{"compound": "tetragonal SnAgAu2", "space_group": "P4/mmm, No. 123", "method": "AM05+SOC", "theoretical band gap [eV]": 0.00}
{"compound": "AgCu", "space_group": "P21/m", "system": "+0.75% uniaxial strain along [001]", "method": "r2SCAN meta-GGA", "lattice constant a [Å]": 6.814, "lattice constant b [Å]": 2.789, "lattice constant c [Å]": 6.985, "density [g/cm³]": 9.822, "mean distance to the nearest neighbour [Å]": 2.586, "shortest distance from Cu to its first shell of neighbours [Å]": 2.493, "observed": "unstrained AgCu (amorphous): density 9.75 g/cm³ (metallic glass)"}
{"compound": "monoclinic CdKFBrCl", "space_group": "Cm, No. 8", "method": "r2SCAN meta-GGA", "formation energy [eV/atom]": -1.98}
{"compound": "delafossite cuprous aluminate", "space_group": "R-3m, No. 166", "system": "uniaxial strain ε = +2% along [1-100]", "method": "HSE06 hybrid DFT", "mean transverse strain [%]": -0.345}
{"compound": "tetragonal AlFe4CuTe8", "space_group": "P-42m, No. 111", "method": "PBEsol+DMFT", "remark": "not the ground state", "largest lasting moment of a d shell in the paramagnet [μB]": 2.335, "largest instantaneous moment of a d shell [μB]": 2.647}
{"compound": "tetragonal Au3Mg4Sb", "space_group": "I4/mmm, No. 139", "method": "DFT-LDA", "formation energy [eV/atom]": -0.48}
{"compound": "orthorhombic SnAuScS4", "space_group": "Imma, No. 74", "method": "HSE06 hybrid DFT", "formation energy [eV/atom]": -0.92}
{"compound": "tetragonal MgK2Cl2I2", "space_group": "I4/mmm, No. 139", "system": "P = 0.5 GPa", "method": "GW (G0W0@PBEsol)", "theoretical smallest direct gap [eV]": 6.016, "median energy of the optical transitions [eV]": 10.41}
{"compound": "cubic silver tetracyanoborate", "space_group": "P-43m, No. 215", "system": "(001) plane strained biaxially by -0.8%", "method": "r2SCAN+rVV10", "median energy of the optical transitions [eV]": 8.269}
{"compound": "hexagonal PbCuSr", "space_group": "P6_3/mmc, No. 194", "system": "at the lattice parameters of SrCuGe", "method": "PET-OMAD-S (machine-learned potential)", "elastic constant C11 [GPa]": 159.9, "elastic constant C12 [GPa]": 171.7, "elastic constant C13 [GPa]": 66.14, "elastic constant C33 [GPa]": 80.70, "elastic constant C44 [GPa]": 34.03}
{"compound": "chalcopyrite AgInSe2", "space_group": "I-42d", "system": "+0.5% biaxial strain in the (110) plane", "method": "PBE0", "theoretical band gap [eV]": 1.57, "observed": "unstrained AgInSe2 (chalcopyrite, I-42d): band gap 1.24 eV (direct)"}
{"compound": "rhombohedral HgV", "space_group": "R-3m, No. 166", "method": "AM05", "remark": "not the ground state", "magnetic moment [μB/atom]": 0.26}
{"compound": "monoclinic C8H10", "space_group": "P2_1/c, No. 14", "system": "P = 3 GPa", "method": "HSE06+D3", "theoretical band gap [eV]": 5.03}
{"compound": "tetragonal Tl5CoFe4", "space_group": "P4/mmm, No. 123", "method": "N12", "formation energy [eV/atom]": 0.60}
{"compound": "monoclinic CuPt3Co3", "space_group": "Cm, No. 8", "method": "DFT (PBEsol)", "remark": "without LO-TO splitting", "highest zone-center phonon [cm-1]": 248}
{"compound": "orthorhombic CrAsSiO", "space_group": "Pmmn, No. 59", "system": "parallel spin alignment", "method": "r2SCAN meta-GGA", "remark": "doubtful", "density of states within about 0.4 eV of the Fermi level [states/eV per atom]": 0.218}